Relaxed structures from a DFT study of the reaction SiH2I2* → SiHI2* + H* on Si-terminated C54-TiSi2(111) precovered with 15.4 F per nm²

They can include metastable forms and reference structures, such as a clean host or a free molecule. Learned potentials proposed many of the starting structures, and made any amorphous part.

A slab (F21Si48Ti24), relaxed in rev-vdW-DF2 with the first 30 atoms held:
93
Lattice="11.8869 0 0 -3.2621 11.4608 0 0 0 25" pbc="T T F"
Si 0.07 2.651 6
Si 6.014 2.651 6
Si 2.945 6.471 6
Si 8.889 6.471 6
Si -0.123 10.292 6
Si 5.82 10.292 6
Si 3.042 1.896 6.934
Si 8.986 1.896 6.934
Si -0.026 5.716 6.934
Si 5.917 5.716 6.934
Si 2.849 9.536 6.934
Si 8.792 9.536 6.934
Ti 5.072 0.384 7.256
Ti 11.016 0.384 7.256
Ti 2.004 4.204 7.256
Ti 7.947 4.204 7.256
Ti -1.065 8.024 7.256
Ti 4.879 8.024 7.256
Ti -0.968 3.448 8.19
Ti 4.975 3.448 8.19
Ti 1.907 7.269 8.19
Ti 7.85 7.269 8.19
Ti -1.162 11.089 8.19
Ti 4.782 11.089 8.19
Si 1.062 1.936 8.512
Si 7.005 1.936 8.512
Si 3.937 5.757 8.512
Si 9.88 5.757 8.512
Si 0.868 9.577 8.512
Si 6.812 9.577 8.512
Si 3.986 1.174 9.424
Si 9.976 1.192 9.417
Si 0.958 5.016 9.422
Si 6.894 5.006 9.416
Si -2.109 8.835 9.416
Si 3.812 8.83 9.442
Si 8.857 3.433 9.683
Si 2.908 3.451 9.689
Si -0.175 7.262 9.657
Si 5.769 7.268 9.684
Si 2.687 11.098 9.697
Si 8.665 11.068 9.686
Si -0.035 2.698 10.584
Si 8.771 6.455 10.671
Si 5.763 10.317 10.693
Si 5.892 2.668 10.771
Si 2.819 6.48 10.783
Si -0.266 10.294 10.754
Ti -1.076 4.96 10.913
Ti 7.781 8.79 10.927
Ti 1.963 1.192 11.008
Ti 7.945 1.21 10.959
Ti 4.898 5.008 11.008
Ti 1.834 8.827 11.059
Ti -1.274 7.996 11.849
Ti 10.887 0.347 11.885
Ti 1.781 4.12 11.91
Ti 7.784 4.15 11.867
Ti 4.772 7.976 11.942
Ti 4.884 0.288 11.972
Si 9.902 2.588 12.007
Si 0.741 6.514 12.137
Si 3.9 2.709 12.167
Si 6.916 6.55 12.187
Si 3.929 10.489 12.164
Si -2.267 10.298 12.301
F 9.66 3.95 13.101
Si 0.644 1.865 13.222
Si 7.317 1.688 13.327
Si 4.213 5.445 13.401
F 1.855 8.888 13.383
F 0.512 3.56 13.509
Si 0.218 9.215 13.65
F 0.57 10.906 13.611
F 7.019 3.316 13.698
F 3.833 7.086 13.664
F 9.759 7.058 13.673
F 4.087 2.688 13.807
F 2.703 4.869 13.817
F 0.814 6.526 13.792
F 6.765 10.971 13.832
F 5.892 1.02 13.884
F 5.73 8.679 13.909
F -2.197 10.377 13.965
Si 5.292 10.257 14.07
Si 8.199 6.742 14.172
F 8.255 1.383 14.614
F 1.187 1.521 14.69
F 5.065 5.2 14.735
F 8.372 5.459 15.092
F 7.922 7.961 15.15
F 0.089 9.017 15.224
F 4.957 10.354 15.611
